First-principles data

With rev-vdW-DF2, we obtain for the elementary step HCO* + * → CH* + O* on TaSi2(10-12) with Si termination (remark: not checked against measurements; the surface itself rearranges) a reaction energy E_rxn, non-interacting separate adsorbates of -1.88 eV.
With rev-vdW-DF2, we obtain for the dissociation step *CH3C → *CH3 + *C on the (100) facet of TiN terminated by both N and Ti (remark: not checked against measurements) a reaction energy E_rxn, non-interacting separate adsorbates of 0.88 eV.
Calculations on the dissociation of adsorbed CH2CHCH into adsorbed CH2CCH and H on the Al/Rh-terminated RhAl(110) surface with rev-vdW-DF2 (remark: not checked against measurements) yield a reaction energy E_rxn, non-interacting separate adsorbates of -0.43 eV.
With HSE06-D3(BJ)//r²SCAN+rVV10, we obtain for the reaction N-H* + SiMe3(NMe2) → N-SiMe3* + HNMe2 (SiMe3(NMe2) = (dimethylamino)trimethylsilane) on NH2- and H-passivated Si(100)-(2×1) with one of each on every dimer and the NH2 groups lined up on a single side of the row (lateral cell area: 1.18 nm²) (remark: not checked against measurements) a reaction energy with the products still adsorbed, referenced to the separated reactants of -0.88 eV, a reaction energy from the separated reactants to the separated products of -0.45 eV and a desorption energy of the gaseous by-product of 0.43 eV.
With rev-vdW-DF2//r²SCAN+rVV10, we obtain for the reaction O-H* + MoCl5 → O-MoCl4* + HCl at a full inhibitor layer of acetic acid (bound by AcOH + OH* → C2H3O2* + H2O; 5.6 per nm²), less one molecule per cell, on Cu2O(100) with 5.6 bridging OH/nm² (model of native copper oxide) (lateral cell area: 1.43 nm²) (remark: not checked against measurements; the separated products may be too high) a reaction energy from the separated reactants to the separated products of -0.52 eV.
With rev-vdW-DF2//r²SCAN+rVV10, we obtain for the reaction Hf(MeCp)2Me(OMe) → C14H19HfO* + H* (by C-H scission; Hf(MeCp)2Me(OMe) = methoxo(methyl)bis(methylcyclopentadienyl)hafnium) at a full inhibitor layer of (dimethylamino)trimethylsilane (bound by SiMe3(NMe2) → SiC5H14N* + ½ H2; 2.0 per nm²) on bare tungsten(110) (lateral cell area: 1.48 nm²) (remark: not checked against measurements; the inhibitors move aside, over an unknown barrier) a reaction energy with the products still adsorbed, referenced to the separated reactants of -0.32 eV.
Calculations on the reaction [C5H7O2]* + Hf(NO3)4 → NO3* + [C5H7O2]Hf(NO3)3 at a full inhibitor layer of acetylacetone (enol) (bound by Hacac + NH2* → C5H7O2* + NH3; 3.4 per nm²) on amorphous Si3N4 with 4.3 NH2 and 4.3 NH per nm² (1.16 nm² cell) with optB88-vdW//r²SCAN+rVV10 (remark: not checked against measurements; its edge-sharing tetrahedra may be unusually reactive; one patch of a glass that a learned potential made; the slab has a lower form) yield a reaction energy with the products still adsorbed, referenced to the separated reactants of -0.85 eV and a reaction energy from the separated reactants to the separated products of -0.49 eV.
Calculations on the dissociation step *CH2OH → *CH2 + *OH on the (211) facet of Rh with RPBE//rev-vdW-DF2 (remark: not checked against measurements) yield a reaction energy E_rxn, non-interacting separate adsorbates of -0.66 eV.
Calculations on the reaction [C4H9O3P]H* + MoCl5 → [C4H9O3P]MoCl4* + HCl at a full inhibitor layer of butylphosphonic acid (bound by BuPO3H2 + OH* → PC4H10O3* + H2O; 0.7 per nm²) on model SiOCH: methylated a-SiO2, 2.8 Si-CH3 nm⁻², 1.4 OH nm⁻² (lateral cell area: 1.45 nm²) with rev-vdW-DF2//r²SCAN+rVV10 (remark: not checked against measurements; a chelated product may be lower; one patch of a glass that a learned potential made; the slab may have a lower form) yield a reaction energy with the products still adsorbed, referenced to the separated reactants of -0.52 eV and a reaction energy from the separated reactants to the separated products of -0.01 eV.
With optB88-vdW//rev-vdW-DF2, we obtain for the reaction Ni(iPr-amd)* → Ni(CH3CH(CH3)NC(CH2)NCH(CH3)CH3)* + H* on Si-terminated NiSi2(111) (iPr-amd: N,N'-diisopropylacetamidinate) (remark: this method puts whole depositions too far uphill) a reaction energy E_rxn, non-interacting separate adsorbates of 0.76 eV.
With RPBE//rev-vdW-DF2, we obtain for the reaction CH3C(C)C(C)CH2* + O* → CH3C(C)C(C)CH* + OH* on the Ru(10-11) surface (remark: not checked against measurements) a reaction energy E_rxn, non-interacting separate adsorbates of 0.72 eV.
Calculations on the reaction Ru(tmm)(CO)3 → Ru(tmm)(CO)2* + CO* (Ru(tmm)(CO)3 = tricarbonyl(trimethylenemethane)ruthenium) at a full inhibitor layer of acetylacetone (enol) (bound by Hacac → C5H7O2* + ½ H2; 2.4 per nm²) on bare platinum(111) (lateral cell area: 1.67 nm²) with optB88-vdW//r²SCAN+rVV10 (remark: not checked against measurements) yield a reaction energy with the products still adsorbed, referenced to the separated reactants of -0.64 eV.
With r²SCAN+rVV10, we obtain for the reaction H* + H* → H2(g) (recombinative desorption) at neighbouring atoms of two dimers in one row (Ge-H and Ge-H) on otherwise clean germanium(001)-2×1 with one phosphorus atom bonded to the first atom as its dimer partner (2.56 nm² slab cell) (remark: not checked against measurements) an E_rxn to fully separated products of 1.39 eV, a surface reaction energy excluding product desorption of 1.38 eV and a desorption energy of the gaseous product of 0.01 eV.
Calculations on the reaction Si2H6* → 2 SiH3* on Si-terminated C54-TiSi2(111) precovered with 4.4 CH3CH(CH3)O per nm² (simulation cell of 1.36 nm² in the surface plane) with r²SCAN+rVV10//rev-vdW-DF2 (remark: not checked against measurements; the surface itself rearranges; the layer rearranges into a lower form than its reference; an adsorbed state may be short-lived; the layer has a lower arrangement that the search missed; the search may have missed a lower arrangement of the layer) yield a reaction energy E_rxn, non-interacting separate adsorbates of 0.70 eV.
With optB88-vdW//rev-vdW-DF2, we obtain for the reaction AlHCl2* → AlHCl* + Cl* on Ir(111) (remark: this method puts whole depositions too far uphill; a bond is so stretched that an adsorbate may be little more than its pieces) a reaction energy E_rxn, non-interacting separate adsorbates of 0.15 eV.
Calculations on CHNH(a) → CH(a) + NH(a) at the Al-terminated Al3Ti(110) surface with optB88-vdW//rev-vdW-DF2 (remark: not checked against measurements) yield a reaction energy E_rxn, non-interacting separate adsorbates of -1.18 eV.